scandium rhodium platinum boride ScRh2PtB (P4/mmm) by r2SCAN → states at the Fermi level 0.039 per eV per atom
Cu2RhSn (P4/mmm) by r2SCAN → states at the Fermi level 0.56 per eV per atom
Eu3Bi4S9 (Pnma) by r2SCAN+rVV10 → states at the Fermi level 0.61 per eV per atom
intermetallic Ti4CrFe3 (P4/mmm) by r2SCAN → states at the Fermi level 0.50 per eV per atom
intermetallic Mg2In3Ga4 (P-1) by r2SCAN → states at the Fermi level 0.36 per eV per atom
intermetallic Ti5Au (Cmmm) by r2SCAN → states at the Fermi level 0.59 per eV per atom
yttrium rhodium germanide YRhGe2 (R-3m) by r2SCAN → states at the Fermi level 0.42 per eV per atom
ZrNi2Ga3 (P6/mmm) by r2SCAN → states at the Fermi level 0.36 per eV per atom
ScHf2Zr4Ti (P4/mmm) by r2SCAN → states at the Fermi level 1.51 per eV per atom
Sc3Ru3GeAs2 (P-62m) by r2SCAN → states at the Fermi level 0.27 per eV per atom
nickel rhodium selenide Ni3Rh3Se8 (R-3m) by r2SCAN → states at the Fermi level 0.54 per eV per atom
intermetallic FeCoPt3 (P21/m) by r2SCAN → states at the Fermi level 0.41 per eV per atom
LaAg8Se6 (R-3) by r2SCAN → states at the Fermi level 0.47 per eV per atom
intermetallic Pd4CuAu (P4/mmm) by r2SCAN → states at the Fermi level 1.06 per eV per atom
yttrium scandium zinc nitride Y2ScZnN (P4/mmm) by r2SCAN → states at the Fermi level 0.75 per eV per atom
lanthanum silver gold germanide La2AgAu3Ge4 (P-4m2) by r2SCAN → states at the Fermi level 0.29 per eV per atom
hafnium telluride Hf3Te4 (P63/m) by r2SCAN+rVV10 → states at the Fermi level 0.33 per eV per atom
BaAuAs (P63/mmc) by r2SCAN+rVV10 → states at the Fermi level 0.035 per eV per atom
intermetallic MgAg2Zn9 (P6/mmm) by r2SCAN → states at the Fermi level 0.22 per eV per atom
Sc2Ni2Pt (P4/mbm) by r2SCAN → states at the Fermi level 0.60 per eV per atom
Ti4Ru (R-3m) by r2SCAN → states at the Fermi level 0.86 per eV per atom
Ti3V2B6 (Cmmm) by r2SCAN → states at the Fermi level 0.40 per eV per atom
Ca6Ag2Ga (Fmmm) by r2SCAN → states at the Fermi level 0.56 per eV per atom
Y2Fe3Al9 (C2/c) by r2SCAN → states at the Fermi level 0.43 per eV per atom
intermetallic Mg2NiSn2 (C2/m) by r2SCAN → states at the Fermi level 0.31 per eV per atom
zirconium nickel phosphide Zr6Ni20P13 (P-6) by r2SCAN → states at the Fermi level 0.46 per eV per atom
intermetallic HfTiAg (P4/nmm) by r2SCAN → states at the Fermi level 0.52 per eV per atom
intermetallic CrNi6Ir (I4/mmm) by r2SCAN → states at the Fermi level 1.28 per eV per atom
barium platinum phosphide BaPtP2 (P2/m) by r2SCAN → states at the Fermi level 0.091 per eV per atom
SrYNiTe3 (C2/m) by r2SCAN+rVV10 → states at the Fermi level 0.26 per eV per atom
Ta3AuN (Cmcm) by r2SCAN → states at the Fermi level 0.43 per eV per atom
intermetallic AgAu4In (Cmmm) by r2SCAN → states at the Fermi level 0.29 per eV per atom